When the (100) surface of Li2Au5 [C2/m] (9.4 Å film) is calculated with PBE, the work function is 4.24 eV. When a neutral Te vacancy defect (site 2 of 2) in ordered ZnSe₀.₂₅Te₀.₇₅ [No. 38] (32-atom supercell, referenced to the pure elements) is calculated with PBEsol+D3(BJ) (remark: doubtful: it includes the strain energy of another functional's geometry), the formation energy is 3.46 eV.